First-principles data

* Na3MgNbO5 (space group P-1): HSE06 computed VBM–CBM gap 5.0 eV
* TlVMoCl6 (space group P3m1): r2SCAN+U net spin moment 0.7 μB/atom